Calculated properties

r2SCAN on HSE06 geometries predicts that an As-on-Ge substitution in rutile germanium dioxide (P42/mnm) (charge 0, spin 1/2, about D2h symmetry) (remark: this charge is never the stable one) has a net spin on all the As atoms of 0.27 electrons, a net spin on all the Ge atoms of 0.11 electrons and a net spin on all the O atoms of 0.62 electrons.

DD-PBE0 on HSE06 geometries gives a Be-on-Si substitution complexed with an As-on-Si substitution in 4H-silicon carbide (4H, charge state 0, spin 1/2, hk configuration on the Si sublattice, near-C1 symmetry) a net spin on all the As atoms of 0.00 electrons, a net spin on all the Be atoms of 0.06 electrons, a net spin on all the C atoms of 0.89 electrons and a net spin on all the Si atoms of 0.05 electrons.

HSE gives Co on Ga's site in zinc-blende GaAs (F-43m) (charge -1, spin 3/2, about Td symmetry) a net spin on all the As atoms of 0.27 electrons, a net spin on all the Co atoms of 2.58 electrons and a net spin on all the Ga atoms of 0.15 electrons.